Simulation summary

| Formula | System | Functional | ZPE correction [eV] |
|---|---|---|---|
| gaseous Pt(cod) | name: (1,5-cyclooctadiene)platinum | ωB97X-D3(BJ) | 4.998 |